First-principles data

TiCuGe (Pnma, orthorhombic), dilute Ga solute | r2SCAN meta-GGA (remark: it replaces Ge) | solution energy E_sol at solute saturation: 0.47 eV | solute misfit volume: 0.4 Å³ per solute atom
CaLa₅Te₆ (131) (C2/m, monoclinic), CaLa₅Te₆-terminated, with CaLa₅Te₆ beneath | r²SCAN+rVV10 | perpendicular relaxation of the outermost lanthanum atoms away from the slab's central plane: -0.23 Å | perpendicular relaxation of the outermost calcium atoms away from the slab's central plane: -0.14 Å
Ag₂P₃ (C2/m, monoclinic), substitutional S impurity at the P site, crystallographic position 8j, x/a = 0.17, y/b = 0.38, z/c = 0.68 | r²SCAN with HSE06 band edges | unpaired electron number in the q = +1 state: 0.00 | unpaired electron number in the q = 0 state: 1 | unpaired electron number in the q = -1 state: 0.00
Mg₂VN₃ (Cmc2₁, orthorhombic), vacant vanadium site, at the defect's most favorable μ limit | r²SCAN with HSE06 band edges (remark: further charges may be stable) | formation energy in the +3 charge state with the Fermi level at the valence band maximum: 3.29 eV | formation energy in the +2 charge state with the Fermi level at the valence band maximum: 4.06 eV | formation energy in the +1 charge state with the Fermi level at the valence band maximum: 4.49 eV | formation energy in the 0 charge state with the Fermi level at the valence band maximum: 6.59 eV | formation energy in the -1 charge state with the Fermi level at the valence band maximum: 9.39 eV | formation energy in the -2 charge state with the Fermi level at the valence band maximum: 12.63 eV
AgMg₂InS₄ (I4̄2m, tetragonal), substitutional Co impurity at the Mg site | r²SCAN with HSE06 band edges | ZPL energy for electron capture by the +1 charge state: 2.45 eV | E_rel (e⁻ capture at q = +1): 0.24 eV | average phonon energy for electron capture in charge state +1: 37 meV | Huang–Rhys factor (lower bound) for electron capture in the +1 charge state: 6.4 | classical barrier for nonradiative electron capture in the +1 charge state: 5.15 eV | photoluminescence peak energy for radiative recombination of a conduction-band electron with the defect in charge state +1: 2.21 eV
Cu2HfTe2S (C2/m), F on S's site, in the growth that favours it most | r²SCAN with HSE06 band edges | formation energy (E_F = E_g/2): 1.40 eV
B-niobium(V) oxide | r2SCAN meta-GGA | calculated min. direct gap: 3.19 eV; vs experiment: Nb2O5 (orthorhombic, Pbam): band gap = 3.5 eV
AgIn₂AsS₂ (I4̄m2, tetragonal), substitutional C impurity at the As site, at the defect's most favorable μ limit | r²SCAN+rVV10 with HSE06 band edges | formation energy in the 0 charge state with the Fermi level at the valence band maximum: 3.28 eV | formation energy in the -1 charge state with the Fermi level at the valence band maximum: 3.33 eV
Mn5Si3-type Zr5Si3 (P63/mcm), dilute B solute on Si's site | r2SCAN meta-GGA (remark: with a chemical potential of -1.84 eV for the replaced atom) | enthalpy of dissolution of the solute from its elemental form: -0.09 eV
C, As migration by the interstitial mechanism, diamond-cubic, charge -1 | r2SCAN meta-GGA (remark: The program warned of excitonic_instability at the lowest form or on the highest hop, so an electronic state may not be the lowest; At the highest saddle the closed shell isn't the lowest electronic state; If the spin changes on the way, to 2 unpaired electrons, the barrier in r2SCAN could be as low as 7.31 eV; If the spin changes on the way, to 2 unpaired electrons, the barrier in HSE06 could be as low as 7.57 eV) | migration barrier in all three dimensions: 8.02 eV
scheelite-type LuVO4 (I41/a), interstitial H | r²SCAN with HSE06 band edges | ZPL position for hole capture by a center of charge 0: 2.94 eV | relaxation energy E_rel (hole capture, initial charge 0): 0.88 eV | average phonon energy for hole capture in charge state 0: 77 meV | lower-bound estimate of the Huang–Rhys parameter S for hole trapping in charge state 0: 11.4 | classical hole capture barrier (q = 0): 1.20 eV | photoluminescence peak energy for radiative recombination of a valence-band hole with the defect in charge state 0: 2.06 eV
indium(III) arsenide, Mo interstitial | r²SCAN+rVV10 with HSE06 band edges (remark: further charges may be stable) | (3+/2+) triple donor level above the valence band: 0.09 eV | (3+/2+) triple donor level below the conduction band: 0.34 eV | (2+/+) double donor level above the valence band: 0.36 eV | (2+/+) double donor level below the conduction band: 0.07 eV